Computed values

1. cubic AlNi5Se8 (space group No. 216): DFT-r2SCAN bulk modulus 82 GPa
2. orthorhombic ZnCO3 (space group No. 62): DFT-r2SCAN distance to the next valence band 0.00 eV
3. monoclinic SnMgCa2Cl8 (space group No. 10): r2SCAN+rVV10 formation energy -2.2 eV per atom
4. tetragonal RuNbZr2 (space group No. 123), 99Ru Mössbauer effect: DFT-r2SCAN isomer shift against Ru metal (Ru) -0.04 mm/s, quadrupole coupling (Ru) -0.16 mm/s, field gradient Vzz (Ru) -2.01 ×10²¹ V/m², field gradient's asymmetry (Ru) 0.00
5. tetragonal Al3CuGd (space group No. 107): DFT-r2SCAN elastic constant (C11) 160 GPa, elastic constant (C12) 45.0 GPa, elastic constant (C13) 71.8 GPa, elastic constant (C33) 134 GPa, elastic constant (C44) 66.0 GPa, elastic constant (C66) 66.8 GPa
6. AgRuTeO6 (space group P-31c): DFT-HSE06 calculated least direct gap 1.06 eV
7. triclinic Mn21V2C6 (space group No. 1): DFT-r2SCAN magnetisation 0.20 T, spin polarisation at Fermi level -11 %
8. orthorhombic GdAsTe (space group No. 62): r2SCAN+rVV10 largest spin moment within a sphere 7.05 μB, best other order less best altermagnet -4.2 meV per magnetic atom